Computed values

According to MS1, La₂AgAuSi₂ (C2/m) has a N(E) within ~0.4 eV of EF of 0.479 states/eV per atom.
At the DFT (PBEsol) level, Y6Cu18ZnGa11 (R32) shows a N(E) within ~0.4 eV of EF of 0.475 states/eV per atom.
According to DFT (PBEsol), BaIrGe (P2₁3) has a N(E) within ~0.4 eV of EF of 0.626 states/eV per atom.
According to hybrid DFT (HSE06), a substitutional La impurity at the Sr site (15-fold site) in Sr₃PtSn₃ (P-1) (1 in 12) (remark: doubtful: the average over energy may be far from the value at the Fermi level itself, and can even change the other way) has a N(E) within ~0.4 eV of EF of 0.321 states/eV per atom.